Cu3Cd (Pm-3m), on the lattice of Au3Cd; DFT (r2SCAN) (remark: doubtful); average Fermi velocity: 10.75 10⁵ m/s
La3Y3Bi3Te2Se (Cm, monoclinic); hybrid DFT (HSE06); cell volume per atom: 31.6 Å^3/atom
NbWTe4 (Cm, monoclinic); DFT (LDA); density of states within about 0.2 eV of the Fermi energy: 0.388 states/eV per atom
AgCuSn (Cc, monoclinic), on the lattice of AgCuAl; DFT (r2SCAN); density of states within about 0.2 eV of the Fermi energy: 0.242 states/eV per atom
PbH4O2BrCl (Cm, monoclinic); DFT (PBEsol) (remark: without LO-TO splitting); ω_max(Γ): 3429 cm⁻¹
CaMnF6 (R-3, rhombohedral), -4.5% uniaxial strain along [0001]; optB86b-vdW+U; magnetization M: 0.38 μB per atom
La2MnCoSi6 (Amm2, orthorhombic), -1.5% biaxial strain in the (001) plane; MGGAC; calculated energy band gap: 0.00 eV
GeSiCSn (P3m1, trigonal), at 10 GPa; DFT (r2SCAN); volumetric change: -7.931 %
BaHfAs2O8 (C2/m, monoclinic); r²SCAN+D3(BJ)-ATM; enthalpy of formation: -2.44 eV atom⁻¹
Zr6Ta3Ir2Rh (Cmmm), +2.25% biaxial strain in the (100) plane; optB88-vdW; density of states within about 0.4 eV of the Fermi energy: 0.903 states/eV per atom
In6Te3SeS2 (P1, triclinic); r²SCAN+D3(BJ); enthalpy of formation: -0.54 eV atom⁻¹
MoW3 (Immm, orthorhombic); DFT (r2SCAN); cell volume per atom: 15.8 Å^3/atom
AuCd5 (P-62m, hexagonal); hybrid DFT (HSE06); density of states within about 0.2 eV of the Fermi energy: 0.178 states/eV per atom
In5Ga2As7 (R3m, rhombohedral); PET-OMAD-S (machine-learned potential); cell volume per atom: 26.7 Å^3/atom
Mg3ZnSe4 (Amm2, orthorhombic); DFT (r2SCAN); calculated energy band gap: 2.72 eV
GeSn3 (Cmme, orthorhombic); DFT (r2SCAN); enthalpy of formation: 0.13 eV atom⁻¹
Rb4NaH5 (R-3m); r²SCAN-L; harmonic average of the effective mass of holes over crystal directions: 1.619 mₑ
SrCaS2O8 (R-3, rhombohedral); DFT (PBEsol); cell volume per atom: 12.8 Å^3/atom
TiGaSi (Cmcm, orthorhombic), +1.2% biaxial strain in the (001) plane; r²SCAN+SOC; density of states within about 0.2 eV of the Fermi energy: 0.489 states/eV per atom; ΔE vs. the undeformed cell: 2.940 meV/atom; mean biaxial stress (tension positive): 2.589 GPa
Pb2SnI6 (R-3m, rhombohedral); DFT (LDA); cell volume per atom: 38.8 Å^3/atom
YLaSi2 (Pmc21); SOGGA; enthalpy of formation: -0.86 eV atom⁻¹
Ti4AuAg (P4/mmm, tetragonal); MACE-MPA-0 (machine-learned potential); bulk elastic modulus: 128 GPa
Cu2MgO4 (I41/amd, tetragonal); B3LYP+SOC; calculated energy band gap: 2.70 eV
MnRuBi4 (P2/m); DFT (PBEsol) (remark: not the ground state); ρ_calc: 11.52 g/cm3; mean NN distance: 2.714 Å; unit cell dimension a: 6.130 Å; lattice constant b: 3.378 Å; lattice parameter c: 6.905 Å; angle β between the conventional lattice vectors a and c: 90.24 °
La2WN4 (Fddd, orthorhombic); DFT (r2SCAN); cell volume per atom: 17.1 Å^3/atom
LaYSeS (Cm, monoclinic); r²SCAN+SOC; density of states within about 0.4 eV of the Fermi energy: 0.443 states/eV per atom
Mo4Ir3Pt (Cmm2, orthorhombic); DFT (r2SCAN); density of states within about 0.2 eV of the Fermi energy: 0.543 states/eV per atom
ZrOHI (R-3m, rhombohedral); r²SCAN+rVV10; calculated energy band gap: 2.38 eV
Ag2SnGeBr6 (R3, rhombohedral); DFT (r2SCAN) (remark: doubtful: this method may have relaxed the cell to another structure than the given one); static dielectric constant: 10.1
BFCl2 (Cmcm), at 6 GPa; r²SCAN+D3(BJ) (remark: without LO-TO splitting); ω_max(Γ): 1273 cm⁻¹
BaMg2O3 (Immm, orthorhombic); DSH; calculated energy band gap: 6.16 eV
Cs3Bi3SeS5 (Cm, monoclinic); hybrid DFT (HSE06) (remark: doubtful: it includes the strain energy of another functional's geometry); mixing enthalpy with respect to R3m CsBiSe2 and R3m CsBiS2: 1.768 meV/atom